Formula	Space group	System	Theory	Remark	Result
WMg3N4	No. 31	tungsten-on-nitrogen antisite (W_N), site at 0 0.83 0.14, multiplicity 2, Wyckoff letter a	r2SCAN with HSE06 band edges	further charges may be stable	transition level above valence band (+2/+1) 2.57 eV; transition level below conduction band (+2/+1) 2.26 eV; transition level below conduction band (-1/-2) 0.67 eV
SnZn2O4	No. 91	aluminum atom occupying a tin lattice site (Al_Sn)	r2SCAN with HSE06 band edges	-	transition level above valence band (+1/0) 0.59 eV
Si42.86N57.14 glass	-	osmium atom occupying a silicon site (Os_Si), ⟨…⟩ over sites	HSE06	this method failed its lab check in oxides; a learned potential made the glass; often metastable	transition level above valence band (+2/+1) 0.02 eV; transition level below conduction band (+2/+1) 4.19 eV
Cd2B2O5	No. 2	boron interstitial (B_i)	r2SCAN with HSE06 band edges	further charges may be stable	transition level above valence band (+3/+1) 3.13 eV; transition level below conduction band (+3/+1) 1.23 eV